First-principles data

Cd3HgZnTe5 (R3m) by Stillinger-Weber (force field) => elastic constant C44 16.13 GPa